Simulation summary

Calculations on HfRhAu2 (P4/nmm) with DFT-r2SCAN yield a real relative permittivity (n² − k²) at 633 nm of 6.0 and a dielectric loss factor ε″ at 633 nm wavelength of 16. Calculations on Cs3Cd2Cl7 (I4/mmm) with r2SCAN+rVV10 yield a number of electrons in occupied 5p states per Cs atom of 6.0, a centroid of the occupied Cs 5p PDOS (E<sub>VBM</sub> = 0) of -5.97 eV, a number of electrons in occupied 4d states per Cd atom of 10, a centroid of the occupied Cd 4d PDOS (E<sub>VBM</sub> = 0) of -6.60 eV, a number of electrons in occupied 3p states per Cl atom of 5.7 and a centroid of the occupied Cl 3p PDOS (E<sub>VBM</sub> = 0) of -1.11 eV. With r2SCAN shifted to the HSE06 gap, we obtain for PdScF<sub>6</sub> (#2) a static refractive index n(0) of 1.67, an optical permittivity ε<sub>opt</sub> of 2.79, a refractive index at 589 nm of 1.71, a Δn (long-wavelength limit) of 0.070, a 589 nm birefringence of 0.077 and a reciprocal dispersive power of 18. With DFT-r2SCAN, we obtain for YAl<sub>3</sub>Ge<sub>3</sub> (#148) a ratio of absorption cross-section to particle volume for a small sphere suspended in water at wavelengths of 400 to 700 nm of 7.6 μm²/μm³ and a ratio of absorption cross-section to particle volume for a small sphere suspended in water at wavelengths of 700 to 1350 nm of 2.2 μm²/μm³. With DFT-r2SCAN, we obtain for Y6C2TeSe3 (C2/m) an ω<sub>p</sub> of 2.67 eV, a Fermi velocity v<sub>F</sub> (rms) of 4.01 ×10⁵ m/s, a resistivity–mean free path product (ρλ) of 30.1 ×10⁻¹⁶ Ω m², a minimum plasma energy ħω_p of 2.24 eV, a largest intraband plasma frequency of 3.30 eV and an electrical resistivity times electron mean free path (ρ·λ) for transport along the best axis of 20.7 ×10⁻¹⁶ Ω m². With DFT-r2SCAN, we obtain for K<sub>3</sub>TlP<sub>2</sub>O<sub>7</sub> (#20) a nearest-neighbour bond length d(P–O) of 1.52 Å, a nearest-neighbour bond length d(Tl–O) of 2.57 Å and a nearest-neighbour bond length d(K–O) of 2.63 Å. With DFT-r2SCAN, we obtain for ScZrCu<sub>2</sub>Sn<sub>2</sub> (#156) an unsigned quadrupole coupling constant (QCC) of Zr of 23.7 MHz and a highest zero-field quadrupole resonance frequency of the Zr nuclei of 7.11 MHz. With DFT-r2SCAN, we obtain for calcium scandium silicate garnet an effective mass of electrons of 0.94 m_0. With DFT-r2SCAN, we obtain for Ba<sub>3</sub>Zn<sub>3</sub>Ge<sub>2</sub> (#63) a ⟨V<sub>Bader</sub>⟩(Ba) of 30.4 Å³, a ⟨V<sub>Bader</sub>⟩(Zn) of 26.8 Å³ and a ⟨V<sub>Bader</sub>⟩(Ge) of 32.8 Å³. With DFT-r2SCAN, we obtain for HfZnGa<sub>6</sub> (#123) an interband imaginary permittivity ε″ at 3 eV of 20 and an interband imaginary permittivity ε″ at 5 eV of 5.7. With DFT-r2SCAN, we obtain for Ba<sub>5</sub>Ca<sub>4</sub> (#139) a magnetization M of 0.1 Bohr magnetons per atom. With DFT-r2SCAN, we obtain for Ba<sub>2</sub>Sc<sub>2</sub>O<sub>5</sub> (#15) an average Bader charge of Ba of 1.55 e, an average Bader charge of Sc of 1.97 e and an average Bader charge of O of -1.41 e. With DFT-r2SCAN, we obtain for La<sub>3</sub>YCu<sub>2</sub> (#26) an enthalpy of formation of -0.1 eV atom⁻¹. With DFT-r2SCAN, we obtain for LaSi2 (P6/mmm) a bulk resistivity times mean free path along the axis where the product is largest of 16.7 ×10⁻¹⁶ Ω m². Calculations on V2Ni9As (P4/mmm) with DFT-r2SCAN yield a density of electronic states at ε<sub>F</sub> of 0.80 per eV per atom. When FeTiO3 (ilmenite, R-3) is measured, the density is 4.79 g/cm³ and the bulk modulus is 170 GPa (refined with K' = 8). With r2SCAN+U, we obtain for FeTiO3 (P1) a shear modulus G of 66.6 GPa, a Young's modulus of 178 GPa, a Poisson's ratio ν of 0.34, a ρ of 4.74 g cm⁻³, a bulk modulus −V(∂P/∂V) of 182 GPa and an A<sub>U</sub> of 0.30. With r2SCAN+rVV10, we obtain for Sr<sub>6</sub>TeSe<sub>5</sub> (#12) a C<sub>11</sub> of 81.3 GPa, a C<sub>12</sub> of 22.2 GPa, a C<sub>13</sub> of 30.2 GPa, a C<sub>22</sub> of 81.2 GPa, a C<sub>23</sub> of 30.1 GPa and a C<sub>33</sub> of 73.4 GPa. Calculations on Y<sub>6</sub>MgSe<sub>8</sub> (#225) with r2SCAN+rVV10 yield a ⟨V<sub>Bader</sub>⟩(Y) of 15.7 Å³, a ⟨V<sub>Bader</sub>⟩(Mg) of 6.2 Å³ and a ⟨V<sub>Bader</sub>⟩(Se) of 33.8 Å³. With r2SCAN+rVV10, we obtain for InSb<sub>3</sub>Te<sub>6</sub> (#11) a valence-band separation E<sub>v1</sub> − E<sub>v2</sub> of 0.06 eV. With r2SCAN+rVV10, we obtain for Ag<sub>6</sub>TaNbS<sub>8</sub> (#115) an effective mass of electrons of 1.70 m_0. With r2SCAN+U, we obtain for LiTlCuF<sub>6</sub> (#15) a number of electrons in occupied 6s states per Tl atom of 0.6, a centroid of the occupied Tl 6s PDOS (E<sub>VBM</sub> = 0) of -5.96 eV, a number of electrons in occupied 6p states per Tl atom of 0.5, a centroid of the occupied Tl 6p PDOS (E<sub>VBM</sub> = 0) of -3.90 eV, a number of electrons in occupied 3d states per Cu atom of 9.1 and a centroid of the occupied Cu 3d PDOS (E<sub>VBM</sub> = 0) of -2.99 eV. With DFT-HSE06, we obtain for SbOF<sub>3</sub> (#74) a calculated E<sub>g</sub> of 4.1 eV. Calculations on Ca<sub>3</sub>SbP (#59) with r2SCAN+rVV10 yield a bulk modulus B<sub>0</sub> of 46 GPa. Calculations on Ni<sub>2</sub>CoO<sub>2</sub>(BO<sub>3</sub>) ludwigite with r2SCAN+U yield an average Bader charge of Ni of 1.35 e, an average Bader charge of Co of 1.55 e, an average Bader charge of B of 2.41 e and an average Bader charge of O of -1.33 e. With DFT-HSE06, we obtain for Sr<sub>2</sub>MgBr<sub>6</sub> (#14) a calculated E<sub>g</sub> of 5.6 eV. Calculations on C<sub>13</sub>H<sub>6</sub>Br<sub>2</sub>ClN<sub>2</sub>O<sub>3</sub>Re (#2) with r2SCAN+rVV10 yield an average Bader charge of Re of 1.55 e, an average Bader charge of C of 0.36 e, an average Bader charge of O of -1.21 e, an average Bader charge of N of -1.32 e, an average Bader charge of H of 0.12 e and an average Bader charge of Br of -0.01 e. Calculations on Zr<sub>2</sub>NiAu<sub>3</sub>Al<sub>2</sub> (#156) with DFT-r2SCAN yield a density of electronic states at ε<sub>F</sub> of 0.44 per eV per atom. Calculations on CH<sub>6</sub>N<sub>2</sub>O<sub>3</sub> (#60) with r2SCAN+rVV10 yield a valence-band separation E<sub>v1</sub> − E<sub>v2</sub> of 0.00 eV. Calculations on Sr<sub>2</sub>RuRhSi<sub>2</sub> (#115) with DFT-r2SCAN yield an average Bader charge of Sr of 1.24 e, an average Bader charge of Ru of -1.03 e, an average Bader charge of Rh of -1.11 e and an average Bader charge of Si of -0.17 e. With r2SCAN+rVV10, we obtain for CrV<sub>2</sub>Te<sub>2</sub>Se<sub>4</sub> (#7) a chromium electric field gradient (V<sub>zz</sub>) of -2.27 ×10²¹ V/m², a (V<sub>xx</sub> − V<sub>yy</sub>)/V<sub>zz</sub> at the Cr site of 0.42, an unsigned quadrupole coupling constant (QCC) of Cr of 8.22 MHz and a highest zero-field quadrupole resonance frequency of the Cr nuclei of 4.23 MHz. Calculations on C<sub>12</sub>H<sub>16</sub>O<sub>7</sub> (#2) with r2SCAN+rVV10 yield an enthalpy of formation of -0.4 eV atom⁻¹. Calculations on NaCuHfSe<sub>2</sub>S (#63) with DFT-r2SCAN yield an unsigned quadrupole coupling constant (QCC) of Cu of 8.90 MHz, a highest zero-field quadrupole resonance frequency of the Cu nuclei of 4.52 MHz, a hafnium electric field gradient (V<sub>zz</sub>) of 6.12 ×10²¹ V/m², a (V<sub>xx</sub> − V<sub>yy</sub>)/V<sub>zz</sub> at the Hf site of 0.69, an unsigned quadrupole coupling constant (QCC) of Hf of 499 MHz and a highest zero-field quadrupole resonance frequency of the Hf nuclei of 101 MHz.